DFT results

Q: What does PET-MAD-S 1.6 (machine-learned potential) give for a neutral Te vacancy (VTe) (site 1 of 5) in monoclinic Hg$_6$SeTe$_5$ (space group Pm, #6) (relative to the pure elements, supercell of 24 atoms)?
A: The defect formation enthalpy ΔH$_f$ is 1.4 eV.

Task: estimate the r2SCAN result for K2InTiCl6 (space group R-3).
Answer: net magnetization 0.1 μB per atom

Task: estimate the PBEsol result for N incorporated on the O sublattice (NO) (site 2 of 2) in monoclinic RuLiO$_3$ (space group C2/m, #12) (dopant: N, 16.7%).
Answer: unit cell dimension a 4.977 angstrom, unit-cell parameter b 8.759 angstrom, c lattice constant 4.973 angstrom and change in cell volume per atom 3.394 %

Q: What does r2SCAN give for a (010)-oriented orthorhombic Zn$_2$MgS$_2$Te surface (space group Imm2, #44) (10.2-Å-thick slab)?
A: The surface energy is 0.5 J/m².

Task: estimate the PBEsol result for a (110)-oriented tetragonal FeTaTi$_2$ surface (space group P4/mmm, #123) (6.3-Å-thick slab).
Answer: surface energy 2.4 J/m²

Task: estimate the PBEsol+DMFT result for a slab cut parallel to the (010) plane of NiCo$_2$AgF$_8$ (about 10 Å thick, orientation given in the ordered crystal's axes, with chlorine in place of the outermost fluorine).
Answer: calculated energy gap 0.0 eV

Task: estimate the HSE06 result for Na substituting for Sr (site 2 of 2) in Sr4RuGaO8 (space group Cmmm) (25% Na) (remark: not the ground state).
Answer: calculated largest energy gap near the Fermi level 1.402 eV, calculated HOMO-LUMO gap 0.000 eV, total spin moment per cell 1.998 μ_B and largest local spin magnetic moment μ$_{spin}$ 1.533 μ_B

Task: estimate the r2SCAN result for a (100)-oriented tetragonal RhCa$_2$ surface (space group I4/mcm, #140) (10.4-Å-thick slab).
Answer: surface energy 0.5 J/m²